When SrCu2O2 (I41/amd) is calculated with HSE06, the calculated min. direct gap is 3.12 eV and the calculated band gap including spin-orbit coupling is 3.08 eV. Experimentally, SrCu2O2 (I41/amd) has a band gap of 3.3 eV (298 K) and a band gap of 3.2 eV (p-type).
We ran r²SCAN on RbSr3Pt8 (R3m, No. 160) and found that its K_0 is 124 GPa.
We ran r2SCAN+rVV10 on KSn3Te4 (Cmmm, No. 65) and found that its theoretical density is 5.76 g/cc, its energy relative to the most stable decomposition products is 54 meV/atom, its energy of cohesion is 3.10 eV per atom and its density of states at the Fermi energy is 0.46 per eV per atom.
When NiAl15Sn8O32 (P1, No. 1) is calculated with r²SCAN, the K_0 is 63 GPa.
We ran r²SCAN on Zr4NbC5 (R-3m) and found that its enthalpy of formation is -0.94 eV per atom.
When the Sr2AlGe3(100) surface (Pnma, No. 62) is calculated with r²SCAN, the workfunction is 2.98 eV.
When SmPt3Se4 (Pm-3n, No. 223) is calculated with r²SCAN, the mean atomic volume is 21.5 Å3/atom.
We ran r2SCAN, from the Fermi surface on V4Mo3Al (P4/mmm) and found that its average plasma frequency ω_p is 4.02 eV.
We ran r²SCAN on the LaGd2Ni9(10-14) surface (R-3m, No. 166) and found that its workfunction is 3.18 eV.
When Ba2CrTaO6 (P63/mmc, No. 194) is calculated with r2SCAN, with PBEsol+U's ε∞, the static k value is 25.1.
When AgZn18W17N36 (P-6m2, No. 187) is calculated with HSE06, the calculated bandgap energy is 0.13 eV.
We ran r²SCAN on the TaNb6Au(321) surface (Pm-3, No. 200) and found that its workfunction is 3.76 eV.